Computed values

We ran DFT (r2SCAN) on Ti₂RhN (R-3m) and found that its titanium 3d occupation number per atom is 2.7, its centroid of the occupied Ti 3d PDOS (E_F = 0) is -2.86 eV, its rhodium 4d occupation number per atom is 8.3, its centroid of the occupied Rh 4d PDOS (E_F = 0) is -2.91 eV, its nitrogen 2p occupation number per atom is 4.1 and its centroid of the occupied N 2p PDOS (E_F = 0) is -5.67 eV. When NpO₂Br₂ (I4/mmm) is calculated with r²SCAN+rVV10, the neptunium 6d occupation number per atom is 1.7, the mean energy of the filled neptunium 6d states measured from the valence band edge is -3.43 eV, the neptunium 5f occupation number per atom is 3.6, the mean energy of the filled neptunium 5f states measured from the valence band edge is -1.78 eV, the oxygen 2p occupation number per atom is 4.4 and the mean energy of the filled oxygen 2p states measured from the valence band edge is -3.31 eV. We ran r²SCAN+rVV10 on SiBrCl (Cc) and found that its silicon 3p occupation number per atom is 2.3, its bromine 4p occupation number per atom is 5.3, its mean energy of the filled bromine 4p states measured from the valence band edge is -2.71 eV, its chlorine 3p occupation number per atom is 5.4 and its mean energy of the filled chlorine 3p states measured from the valence band edge is -3.51 eV. We ran r²SCAN+rVV10 on Ba₂LaInSe₄ (P2/m) and found that its barium 5p occupation number per atom is 6.0, its mean energy of the filled barium 5p states measured from the valence band edge is -13.72 eV, its lanthanum 5d occupation number per atom is 1.7, its lanthanum 4f occupation number per atom is 0.2, its mean energy of the filled lanthanum 4f states measured from the valence band edge is -2.36 eV and its indium 5s occupation number per atom is 1.9.